Computed values

Formula & System & Functional & Remark & Result \\
\hline
wurtzite-structure AlN with 20.8% of its cation sites occupied by B & stress-free, one quasi-random Al38B10N48 cell, single domain & r²SCAN+rVV10 & this method missed its lab check & piezo coefficient d33 3.1 pm/V; piezo coefficient d31 -1.3 pm/V; piezo coefficient d15 -0.9 pm/V; substrate-clamped piezoelectric response d33,f along c 2.37 pm/V \\
polar orthorhombic (Pca21) Hf0.5Zr0.5O2 with Si on 3.12% of the cation sites & stress-free, one quasi-random Zr16Hf15SiO64 cell, single domain, axis 1 the long one and 3 along the polarization as counted from fluorite & r2SCAN meta-GGA & not checked against measurements & piezo coefficient d33 -1.1 pm/V; piezo coefficient d31 -3.8 pm/V; piezo coefficient d32 -2.4 pm/V; piezo coefficient d15 -2.7 pm/V; piezo coefficient d24 8.4 pm/V; substrate-clamped piezoelectric response d33,f along c -3.01 pm/V \\
AlN (wurtzite), Zn content 8.33% and Zr content 8.33% of cation sites & stress-free, one quasi-random Al40Zn4Zr4N48 cell, single domain & DFT (PBEsol) & the same calculation in r2SCAN+rVV10 missed its lab check & piezo coefficient d33 9.2 pm/V; piezo coefficient d31 -3.7 pm/V; piezo coefficient d15 -3.7 pm/V; substrate-clamped piezoelectric response d33,f along c 6.29 pm/V \\
wurtzite GaN with Zn on 25% of the cation sites and Zr on 25% of the cation sites & stress-free, one quasi-random Ga24Zn12Zr12N48 cell, single domain & DFT-LDA & the same calculation in r2SCAN+rVV10 missed its lab check & piezo coefficient d33 27.8 pm/V; piezo coefficient d31 -9.8 pm/V; piezo coefficient d15 -4.3 pm/V; substrate-clamped piezoelectric response d33,f along c 15.46 pm/V \\
Ti-alloyed polar Pca2₁ ZrO$_{2}$ with Ti on 25% of cation sites & stress-free, one quasi-random Zr24Ti8O64 cell, single domain, axis 1 the long one and 3 along the polarization as counted from fluorite & r²SCAN+rVV10 & not checked against measurements; uncertain, as one strain is very soft; functionals disagree widely & piezo coefficient d33 -14.2 pm/V \\
hexagonal wurtzite AlN containing yttrium on 8.33% of cation sites, arranged as whole columns along [0001] & stress-free, Al44Y4N48 cell, single domain & DFT-LDA & the same calculation in r2SCAN+rVV10 missed its lab check & piezo coefficient d33 7.0 pm/V; piezo coefficient d31 -3.0 pm/V; piezo coefficient d15 -4.1 pm/V; substrate-clamped piezoelectric response d33,f along c 4.96 pm/V \\
GaN (wurtzite), Mg content 16.7% and Hf content 16.7% of cation sites & stress-free, one quasi-random Ga32Mg8Hf8N48 cell, single domain & DFT-LDA & the same calculation in r2SCAN+rVV10 missed its lab check & piezo coefficient d33 10.8 pm/V; piezo coefficient d31 -4.2 pm/V; piezo coefficient d15 -3.9 pm/V; substrate-clamped piezoelectric response d33,f along c 6.86 pm/V \\
polar Pca2₁ phase of HfO$_{2}$ with 12.5 cat.% Y and 12.5 cat.% Ta & stress-free, one quasi-random Hf24Y4Ta4O64 cell, single domain, axis 1 the long one and 3 along the polarization as counted from fluorite & DFT-LDA & not checked against measurements & piezo coefficient d33 -3.0 pm/V; piezo coefficient d31 -1.8 pm/V; piezo coefficient d32 -1.7 pm/V; piezo coefficient d15 -1.7 pm/V; piezo coefficient d24 8.4 pm/V; substrate-clamped piezoelectric response d33,f along c -4.22 pm/V \\
wurtzite Ga0.75Sc0.25N with La on 12.5% of the cation sites & stress-free, one quasi-random Ga30Sc12La6N48 cell, single domain & DFT (PBEsol) & the same calculation in r2SCAN+rVV10 missed its lab check & piezo coefficient d33 18.4 pm/V; piezo coefficient d31 -7.6 pm/V; piezo coefficient d15 -6.2 pm/V; substrate-clamped piezoelectric response d33,f along c 10.08 pm/V \\
GaN (wurtzite), Mg content 12.5% and Ge content 12.5% of cation sites & stress-free, one quasi-random Ga36Mg6Ge6N48 cell, single domain & DFT (PBEsol) & the same calculation in r2SCAN+rVV10 missed its lab check & piezo coefficient d33 3.3 pm/V; piezo coefficient d31 -1.7 pm/V; piezo coefficient d15 -3.5 pm/V; substrate-clamped piezoelectric response d33,f along c 2.45 pm/V \\
wurtzite Al$_{0.75}$Sc$_{0.25}$N:Hf with 6.25% cation-site substitution and 2.08% of cation sites vacant for charge compensation & stress-free, one quasi-random Al32Sc12Hf3N48 cell, single domain & DFT (PBEsol) & the same calculation in r2SCAN+rVV10 missed its lab check & piezo coefficient d33 28.0 pm/V; piezo coefficient d31 -9.7 pm/V; piezo coefficient d15 -2.2 pm/V; substrate-clamped piezoelectric response d33,f along c 15.23 pm/V \\
w-AlN with Zn at 18.8% of the metal sites and charge-balancing vacancies at 6.25% of the N sites & stress-free, one quasi-random Al39Zn9N45 cell, single domain & r2SCAN meta-GGA & the same calculation in r2SCAN+rVV10 missed its lab check & piezo coefficient d33 6.0 pm/V; piezo coefficient d31 -2.4 pm/V; piezo coefficient d15 -3.0 pm/V; substrate-clamped piezoelectric response d33,f along c 4.43 pm/V \\